Simulation summary

Crystal, Space group, System, Method, Remark, Result
CuAu-I ordered InGaAs2, "P-4m2, No. 115", -, PBE, doubtful, shear modulus (VRH average) 28.91 GPa; VRH Young's modulus 73.53 GPa; ν_VRH 0.272; Vickers hardness (empirical model) 4.366 GPa; longitudinal sound velocity v_l (polycrystalline) 4.205 km s⁻¹; shear sound speed (polycrystalline) 2.355 km s⁻¹
GeSi2, "Cm, No. 8", -0.8% uniaxial strain along [010], Tersoff (force field), -, volume per atom 23 Å3/atom
YScInN3, P3m1, -, PW91, -, theoretical minimum direct band gap 2.053 eV
MgZnTe2, "R3m, No. 160", -1.5% uniaxial strain along [11-20], PBEsol, -, ΔE vs. the undeformed cell 1.070 meV atom⁻¹; axial stress under uniaxial loading (tensile positive) -0.726 GPa
MnCu3, "Cmmm, No. 65", -0.75% uniaxial strain along [010], PBEsol, not the ground state, electronic DOS in a window of about ±0.2 eV centered on the Fermi energy 0.469 states/eV per atom; avg. Fermi velocity v_F 4.301 10⁵ m/s; near-E_F spin polarization -30.57 %; maximum local spin moment 3.168 μ_B; ΔE vs. the undeformed cell 0.188 meV atom⁻¹; axial stress under uniaxial loading (tensile positive) -0.569 GPa
ZrNb3C4, "R-3m, No. 166", "+2% biaxial strain in the (0001) plane, other dimensions held", PBEsol, -, "electronic DOS in a window of about ±0.2 eV centered on the Fermi energy 0.342 states/eV per atom; ΔE vs. the undeformed cell 18.55 meV atom⁻¹; average in-plane normal stress (+ tensile, − compressive) 12.92 GPa"
Ga6Al2P7As, P3m1, -, rSCAN, -, harmonic mean of the directional hole effective masses 0.346 m_e
Nb2O5, "P2/m, No. 10", -, PBE+D2, doubtful: it includes the strain energy of another functional's geometry, energy per atom referenced to the Pmm2 structure -9.75 meV atom⁻¹